Computed values

We ran DFT-r2SCAN on Ca₂Pd₅Au₅ (Pmmm, no. 47) and found that its Pd 4d electron count per atom (filled states) is 9.5, its occupied Pd 4d band centre relative to EF is -2.30 eV, its Au 5d electron count per atom (filled states) is 9.8 and its occupied Au 5d band centre relative to EF is -4.31 eV.
We ran DFT-r2SCAN on HoFe₅P₃ (Pnma, no. 62) and found that its dNN(Fe–P) is 2.27 Å and its dNN(Ho–P) is 2.81 Å.
We ran DFT-r2SCAN on IrGe₂ (Pnnm, no. 58) and found that its mean atomic volume is 17 Å³ per atom.
When ZnMnF₆ (R3̄, no. 148) is calculated with r2SCAN+U, the avg. spin mag. moment per Mn (own + induced) is 3 μB.